| Compound | Space group | Case | Theory | Remark | Result |
|---|---|---|---|---|---|
| GeMgN4Y2 | I-42m, No. 121 | - | hybrid DFT (HSE06) | - | calculated band gap 2.29 eV |
| Al6Ca2Zn | C2/m, No. 12 | - | DFT (PBEsol) | - | resistivity ρ at 300 K 18.4 micro-ohm cm |
| AlO4ScZn | R3m, No. 160 | - | DFT (PBEsol) | doubtful | hole effective mass (harmonic mean over directions) 1.766 m0 |
| ordered Mg0.5Cd0.5S | R-3m, No. 166 | - | SevenNet-0 (machine-learned potential) | - | V/N 25.1 Å3/atom |
| Al4AsGaP4 | R3m, No. 160 | - | PET-OMat-S (machine-learned potential) | - | bulk modulus B_0 77 GPa |
| CuMgRuSc | F-43m, No. 216 | - | LDA (VWN) | - | calculated band gap 0.00 eV |
| CaHfNbIr2 | I-4m2 | on the lattice of CaTiNbIr2 | DFT (r2SCAN) | - | calculated band gap 0.00 eV |
| lithium tetraselenophosphate | P-43m, No. 215 | fixed Li3PS4 cell | hybrid DFT (HSE06) | - | calculated band gap 2.90 eV |
| B2GaInP3Sb | Cm, No. 8 | fixed InGaB2As3Sb cell | MACE-MPA-0 (machine-learned potential) | without LO-TO splitting | highest phonon wavenumber at q = 0 (without LO–TO splitting) 449 cm⁻¹ |
| Pt2Se7TeZr2 | P3m1, No. 156 | uniaxial strain ∥ [1-100]: +0.5% | TM | - | density of states N(E) averaged over approximately E_F ± 0.4 eV 0.231 states/eV per atom |
| Na2LiBrI2 | Cmcm | - | DFT (r2SCAN) | - | ε(0) 16.2 |
| CCsNO | R3m, No. 160 | - | PBE0 | - | calculated band gap 6.23 eV |